First-principles data

Calculations on the etch step CH3Cl(g) → CH3 (on 1 O) + Cl (on 2 Zn) (CH3Cl breaking its C-Cl bond) on clean amorphous InGaZnO4 surface (1.16 nm^2 surface supercell) with r²SCAN+rVV10 (remark: one patch of a glass that a learned potential made) yield a Bader charge of the reacting Ga atom at the transition state of 1.96 e, a Bader charge of the reacting O atom at the transition state of -1.15 e, a Bader charge of the reacting C atom at the transition state of 0.10 e and a Bader charge of the reacting Cl atom at the transition state of -0.49 e.
With LAK on r²SCAN geometries, we obtain for an O atom (bonded to 2 In and 1 Ga at 1.81 to 2.12 Å) in amorphous In-Ga-Zn oxide (In:Ga:Zn = 1:2:1) (defect-free, quenched sample 1) (remark: such values missed their lab check; a learned potential made the glass) a nuclear quadrupole coupling constant C_Q of ¹⁷O of 3.91 MHz.
Calculations on an isolated pair of neutral Zr and Nb atoms (lowest electronic state found, relative to the separate atoms) with scalar-relativistic MP2 (remark: not checked against measurements) yield an interatomic potential at 1 Å of 189.3 eV, an interatomic potential at 1.1 Å of 115.8 eV, an interatomic potential at 1.2 Å of 70.37 eV, an interatomic potential at 1.3 Å of 41.17 eV and an interatomic potential at 1.4 Å of 22.52 eV.
With r²SCAN+rVV10, we obtain for the reaction HfCl4 → HfCl3* + Cl* (dissociative adsorption) on bare HfO2(-111) in the monoclinic phase (periodic surface cell, 1.31 nm²) (remark: not checked against measurements) a pre-reaction adsorption energy, negative when bound of -3.48 eV and a ΔE_rxn from the separated reactants to the product of -3.12 eV.
Calculations on the reaction [C4H9N]H* + Hf(NMe2)4 → [C4H9N]Hf(NMe2)3* + HNMe2 (Hf(NMe2)4 = tetrakis(dimethylamido)hafnium) at a full inhibitor layer of butylamine (bound by BuNH2 → C4H10N* + ½ H2; 2.5 per nm²) on clean Ru(0001) surface (simulation cell cross-section 1.57 nm²) with r²SCAN+rVV10 (remark: not checked against measurements; an unconfirmed saddle) yield a ΔE‡ relative to the separated reactants of 0.10 eV and a surface reaction barrier starting from the adsorbed state of 1.10 eV.
With HSE06 ΔSCF on r²SCAN+rVV10 geometries, we obtain for a surface Al atom (bonded to 3 O, and to N of the adsorbate; 0.3 Å above the adsorbate-free surface's top heavy atom) beside intact adsorbed pyridine on bare, unpassivated (0001) surface of the α polymorph of Al2O3 (surface coverage 0.73 nm⁻²) (remark: its calibration, in a metal, may not carry over) an Al 2p3/2 core-electron binding energy (CEBE) from the adsorbate-free substrate's vacuum level on a scale anchored to one measured line of 78.10 eV.
With r²SCAN+rVV10//rev-vdW-DF2, we obtain for the reaction Mo((CH3)3CN)2(N(CH3)2)2(NH2)* → Mo((CH3)3CN)2(N(CH3)2)2(NH)* + H* on Mo/N-terminated β-Mo2N(001) (remark: the same calculation in rev-vdW-DF2 missed its lab check) a forward barrier E_a,fwd, referenced to the adsorbed reactant of 1.49 eV.
Calculations on an O vacancy (charge +1; the missing O was bonded to 2 In and 2 Zn; nearest metals In at 2.0 Å, Zn at 2.1 Å, Zn at 2.3 Å, In at 2.8 Å and Zn at 3.2 Å) in amorphous In-Ga-Zn oxide (In:Ga:Zn = 1:3:2) with HSE06 (remark: not checked against measurements; a learned potential made the glass) yield an energy with respect to the mean of the two adjacent charge states (positive means this state is never stable) of 0.41 eV.
Calculations on V_O near the a-ZrO2/a-Al2O3 interface (site in the amorphous ZrO2 film, 1.7 Å off interface 2, bonds to 1 aluminum and 2 zirconium) with HSE06 (remark: one site in one model; the carrier is trapped on other atoms nearby; this method missed its lab check) yield a Fermi contact coupling of 91Zr at the atom carrying the most spin, charge state +1 of -20.3 MHz.
With detailed balance with unit sticking on optB88-vdW//rev-vdW-DF2, we obtain for TaI4 adsorbate on TaSi2(10-12), Si-terminated (remark: the same calculation in rev-vdW-DF2 missed its lab check on binding energies) a common logarithm of the desorption rate coefficient k_des in s⁻¹ at 200 °C of -19.1, a common logarithm of the desorption rate coefficient k_des in s⁻¹ at 300 °C of -12.6 and a common logarithm of the desorption rate coefficient k_des in s⁻¹ at 400 °C of -8.1.
With r2SCAN, we obtain for Zr at the Σ17 (530)[001] symmetric tilt grain boundary in bcc Mo (one solute atom per 0.87 nm²) (remark: this method missed its lab check) a segregation energy at the preferred site with respect to the substitutional position in bulk Mo (negative = exothermic) of -0.72 eV.
With r²SCAN+rVV10, we obtain for monoclinic HfO2, space group P21/c, with Y on 12.5% and Ta on 12.5% of cation sites (fully relaxed Hf24Y4Ta4O64 supercell, one special quasi-random structure) (remark: not checked against measurements) a tr(ε_∞)/3 of 4.64.